Calculated properties

Q: What does r2SCAN-D4//PBE0-D3(BJ) give for the gas-phase reaction Al(EtCp)I2 → AlHI2 + cyclo[C(CHCH3)CHCHCHCH] (remark: the same calculation in ωB97M-V missed its lab check on main-group barriers; the saddle lies below the separated products; a bond opens before this saddle, over an unknown barrier)?
A: The activation enthalpy of an individual reaction step at 298 K is 163.6 kJ mol⁻¹.

Q: What does ωB97M-V//ωB97X-D3(BJ) give for the gas-phase abstraction Ir(acac)(cod) + H → Ir(cyclo[CH2CH2CHCHCH2CHCHCH])(acac) + H2 (acac: acetylacetonate, cod: 1,5-cyclooctadiene) (remark: this method missed its lab check on activation energies)?
A: The enthalpy of the doublet transition state relative to the separated reactants at 298 K is 17.0 kJ mol⁻¹.

Task: estimate the r2SCAN+rVV10//PBE0-D3(BJ) result for the gas-phase reaction Al(iPr-amd)I2 → Al(CH3)I2 + CH3CH(CH3)NCNCH(CH3)CH3 (iPr-amd: N,N'-diisopropylacetamidinate) (remark: the same calculation in ωB97M-V missed its lab check on main-group barriers; the saddle lies below the separated products; a bond opens before this saddle, over an unknown barrier).
Answer: activation enthalpy of an individual reaction step at 298 K 236.5 kJ mol⁻¹

Task: estimate the optB88-vdW//PBE0-D3(BJ) result for the gas-phase reaction Al(CH2CHCH2)(C2H5)2 → AlH(CH2CHCH2)(C2H5) + C2H4 (remark: the same calculation in ωB97M-V missed its lab check on main-group barriers; a bond opens before this saddle, over an unknown barrier).
Answer: activation enthalpy of an individual reaction step at 298 K 114.5 kJ mol⁻¹

Task: estimate the ωB97M-V//ωB97X-D3(BJ) result for the gas-phase reaction Rh(acac)(COD) + H2 → RhH2(acac)(COD) (acac: acetylacetonate, cod: 1,5-cyclooctadiene) (remark: this method missed its lab check on activation energies).
Answer: activation enthalpy ΔH‡ at 298 K for the singlet pathway from isolated reactants 78.3 kJ mol⁻¹

Q: What does CCSD(T)//PBE0-D3(BJ) give for the gas-phase reaction TeH(OEt) → TeH(OH) + C2H4 (remark: not checked against measurements)?
A: The single-step barrier height in enthalpy at 298 K is 245.2 kJ mol⁻¹.

Q: What does PBE0-D3(BJ)//ωB97M-V give for the gas-phase reaction AlBr3 + H2S → AlBr2(SH) + HBr (remark: not checked against measurements; the saddle lies below the separated products; the barrier from the reactants' complex may be much higher)?
A: The single-step enthalpy barrier at 298 K from separated reactants is -2.2 kJ mol⁻¹.

Q: What does PW6B95-D3(BJ)//ωB97X-D3(BJ) (ωB97X-V for some structures) give for the ligand redistribution RuOF4(g) + Al(CH3)3(g) → RuO(CH3)F3(g) + Al(CH3)2F(g) (remark: not checked against measurements)?
A: The activation enthalpy ΔH‡ at 298 K for the singlet pathway from isolated reactants is -39.1 kJ mol⁻¹.

Task: estimate the ωB97M-V//ωB97X-D3(BJ) result for the gas-phase reaction Ru(tmm)(CO)2 + C6H5OH → RuH(OC6H5)(tmm)(CO)2 (second reactant: a molecular model of a phenolic hydroxyl; surface modeled: an oxidised carbon mask, or a resist; tmm: trimethylenemethane) (remark: not checked against measurements; the saddle lies below the product; a lower saddle may exist).
Answer: activation enthalpy ΔH‡ at 298 K for the singlet pathway from isolated reactants 81.0 kJ mol⁻¹

Task: estimate the CCSD(T)//ωB97X-D3(BJ) result for the gas-phase abstraction HfF4 + H → HfF3 + HF (remark: the same calculation in ωB97M-V missed its lab check on activation energies; the saddle lies below the separated products; strong spin-orbit coupling is left out; its basis overbinds saddles with such heavy atoms, so the barrier is probably too low).
Answer: enthalpy of the doublet transition state relative to the separated reactants at 298 K 98.2 kJ mol⁻¹

Q: What does ωB97M(2)//PBE0-D3(BJ) give for the gas-phase reaction Hf(MeCp)2Me(OMe) + H2O → Hf(MeCp)2Me(OH) + MeOH (remark: not checked against measurements; the barrier from the reactants' complex may be much higher)?
A: The single-step enthalpy barrier at 298 K from separated reactants is 20.1 kJ mol⁻¹.

Task: estimate the ωB97M(2)//PBE0-D3(BJ) result for the gas-phase reaction Al(EtCp)Cl2 → AlHCl2 + cyclo[C(CHCH3)CHCHCHCH] (remark: the same calculation in ωB97M-V missed its lab check on main-group barriers; a bond opens before this saddle, over an unknown barrier).
Answer: activation enthalpy of an individual reaction step at 298 K 196.0 kJ mol⁻¹

Task: estimate the ωB97M-V//ωB97X-D3(BJ) (ωB97X-V for some structures) result for the gas-phase oxidative addition Ru(PhEt) + CH3OH → RuH(CH3O)(PhEt) (PhEt: ethylbenzene) (remark: this method missed its lab check on activation energies).
Answer: ΔH‡(298 K) relative to separated reactants on the triplet surface 35.0 kJ mol⁻¹

Q: What does r2SCAN-D4//ωB97X-D3(BJ) give for the gas-phase protolysis Co(tmeda)Cl2 + HI → Co(tmeda)ClI + HCl (tmeda: tetramethylethylenediamine) (remark: the same calculation in ωB97M-V missed its lab check on activation energies)?
A: The activation enthalpy ΔH‡ at 298 K (quartet pathway, relative to isolated reactants) is -10.5 kJ mol⁻¹.

Q: What does PBE0-D3(BJ)//ωB97X-D3(BJ) give for the silyl-transfer reaction Al(CH3)2Cl + SiHCl3 → Al(SiCl3)(CH3)Cl + CH4 in the gas phase (remark: not checked against measurements)?
A: The activation enthalpy ΔH‡ at 298 K for the singlet pathway from isolated reactants is 110.4 kJ mol⁻¹.

Task: estimate the PW6B95-D3(BJ)//ωB97X-D3(BJ) result for the gas-phase oxygen transfer Ir(acac)(CO) + N2O → IrO(acac)(CO) + N2 (acac: acetylacetonate) (remark: the same calculation in ωB97M-V missed its lab check on activation energies; strong spin-orbit coupling is left out).
Answer: activation enthalpy ΔH‡ at 298 K for the singlet pathway from isolated reactants 19.3 kJ mol⁻¹

Q: What does ωB97M-V//PBE0-D3(BJ) give for the gas-phase reaction GaH2(nPr) → GaH + C3H8 (remark: not checked against measurements)?
A: The single-step barrier height in enthalpy at 298 K is 236.7 kJ mol⁻¹, the ΔG^‡ for one step at 298 K, 1 bar is 240 kJ mol⁻¹, the ΔG^‡ for one step at 500 K, 1 bar is 242 kJ mol⁻¹ and the ΔG^‡ for one step at 700 K, 1 bar is 243 kJ mol⁻¹.

Task: estimate the ωB97M(2)//PBE0-D3(BJ) result for the gas-phase reaction BH2(OEt) → BH3 + MeCHO (remark: not checked against measurements; the saddle lies below the separated products).
Answer: single-step barrier height in enthalpy at 298 K 205.0 kJ mol⁻¹

Q: What does r2SCAN-D4//PBE0-D3(BJ) give for the gas-phase reaction Si(NHiPr)(NMe2)3 → Si(NH2)(NMe2)3 + propene (remark: not checked against measurements)?
A: The single-step barrier height in enthalpy at 298 K is 284.2 kJ mol⁻¹.

Q: What does PW6B95-D3(BJ)//ωB97X-D3(BJ) give for the gas-phase reaction Ru(tmm)(CO)2 + Si(OH)(NH2)3 → RuH(OSi(NH2)3)(tmm)(CO)2 (second reactant: a molecular model of a silanol on nitride; surface modeled: silicon nitride; tmm: trimethylenemethane) (remark: not checked against measurements; the saddle lies below the product)?
A: The activation enthalpy ΔH‡ at 298 K for the singlet pathway from isolated reactants is 91.6 kJ mol⁻¹.

Q: What does optB88-vdW//PBE0-D3(BJ) give for the gas-phase reaction SiH3OCH(CH2N(CH3)2)(CH3) → SiHOCH(CH2N(CH3)2)(CH3) + H2 (remark: the same calculation in ωB97M-V missed its lab check on main-group barriers)?
A: The activation enthalpy of an individual reaction step at 298 K is 231.2 kJ mol⁻¹.

Q: What does PBE0-D3(BJ)//ωB97X-D3(BJ) give for the gas-phase reaction Hf(CH3O)(MeCp)2(CH3) + C6H5OH → Hf(OC6H5)(CH3O)(MeCp)(CH3) + MeCpH (second reactant: a molecular model of a phenolic hydroxyl; surface modeled: an oxidised carbon mask, or a resist; MeCpH: 1-methylcyclopentadiene) (remark: not checked against measurements; part of the path wasn't followed, so the barrier may be higher)?
A: The activation enthalpy ΔH‡ at 298 K for the singlet pathway from isolated reactants is 44.6 kJ mol⁻¹.

Task: estimate the ωB97M-V//PBE0-D3(BJ) result for the gas-phase reaction Mo(NEt2)6 + NH3 → Mo(NH2)(NEt2)5 + HNEt2 (remark: not checked against measurements; a species has a lower, rearranged form; the barrier from the reactants' complex may be much higher).
Answer: single-step enthalpy barrier at 298 K from separated reactants 293.1 kJ mol⁻¹, single-step activation free energy from separated reactants at 298 K and 1 bar 347 kJ mol⁻¹, single-step activation free energy from separated reactants at 500 K and 1 bar 382 kJ mol⁻¹ and single-step activation free energy from separated reactants at 700 K and 1 bar 416 kJ mol⁻¹

Q: What does ωB97M(2)//PBE0-D3(BJ) give for the gas-phase reaction SnH3(iBu) → SnH4 + Me2C=CH2 (remark: not checked against measurements)?
A: The single-step barrier height in enthalpy at 298 K is 316.9 kJ mol⁻¹.